Computed values

When HfMo2 [P63/mmc] (r2SCAN structure) is calculated with HSE06 hybrid DFT, the ⟨vF⟩ is 5.94 ×10⁵ m/s. When bis(ethylcyclopentadienyl)ruthenium adsorbed on a full inhibitor layer of ethanethiol (bound by EtSH → C2H5S* + ½ H2; 6.3 per nm²) on bare Ru(0001) (1.57 nm² cell) is calculated with transition-state theory on r²SCAN+rVV10 (remark: not checked against measurements; with estimated vibrations), the activation energy for molecular desorption from the Arrhenius equation at 250 °C is 0.60 eV, the base-10 logarithm of the Arrhenius A factor for non-dissociative desorption in s⁻¹ at 250 °C is 18.2, the decadic logarithm of the molecular desorption rate constant in s⁻¹ at 150 °C is 11.1 and the decadic logarithm of the molecular desorption rate constant in s⁻¹ at 250 °C is 12.5.